At the r2SCAN meta-GGA level, monoclinic GaNiSc$_4$ (space group P2$_1$/m) shows a N(E$_F$) of 0.77 per eV per atom.

According to r²SCAN+rVV10, SrCuMnTe3 (space group Cmcm) has a N(E$_F$) of 0.43 per eV per atom.

According to r2SCAN meta-GGA, Ba2YbAg5S6 (space group C2/m) has a N(E$_F$) of 0.42 per eV per atom.

According to r2SCAN meta-GGA, YAu6Ga (space group C2/m) has a N(E$_F$) of 0.28 per eV per atom.

At the r2SCAN meta-GGA level, MnPt15Cu4 (space group P4/mmm) shows a N(E$_F$) of 0.76 per eV per atom.

At the r2SCAN meta-GGA level, rhombohedral Be$_8$CoTi$_3$ (space group R3m) shows a N(E$_F$) of 0.063 per eV per atom.

At the r2SCAN meta-GGA level, orthorhombic Al$_3$Ag (space group Pmmn) shows a N(E$_F$) of 0.28 per eV per atom.

According to r²SCAN+rVV10, orthorhombic Y$_5$SbSe$_4$ (space group Immm) has a N(E$_F$) of 0.47 per eV per atom.